DFT results

## GaAl3N4 [Cc], neutral Ga-on-Al antisite (site 3 of 3), 32-atom cell
r2SCAN results
average outward displacement of the defect's nearest neighbors: 0.046 Å
maximum host-atom displacement: 0.052 Å

## (110) BaCa3Sr2 surface [P4/mmm], slab thickness = 6.5 Å
PBEsol results
computed Eg: 0.00 eV